Compound & System & Theory & Remark & Intrinsic-atomic-orbital (IAO) charge of Hf (ground state) [e] \\
\hline
amorphous HfO2 on amorphous SiO2 & Hf atom (bonded to 6 O at 2.01 to 2.81 Å; 2.0 Å from the defect's centre; 4.8 Å into the amorphous HfO2 from the other interface) at an O vacancy (charge 0; 5.5 Å into the amorphous HfO2 from the interface) in a stack & DFT-HSE06 & one small model of the interface & 1.28 \\
HfO$_2$/SiO$_2$ (IL)/Si(110) & Hf atom (bonded to 5 O at 1.87 to 2.10 Å; 3.6 Å from the defect's centre; 4.0 Å into the amorphous HfO2 from the SiO2/HfO2 interface nearest the channel's lower face) at interstitial H (charge +1; 2.4 Å into the amorphous HfO2 from the SiO2/HfO2 interface nearest the channel's lower face) in a stack & DFT-HSE06 & one small model of the interface & 1.52 \\